Within r²SCAN with HSE06 band edges, a Re substitutional on Zn (Re_Zn) in ordered Mg0.25Zn0.75Se (P-43m, #215) (ordered alloy, Δμ_Re = 0 eV and Δμ_Zn = 0 eV relative to the elemental phases) (remark: an unsure finite-size correction; not checked against measurements) is found to have a formation energy (charge +3, Fermi level at VBM) of 2.12 eV.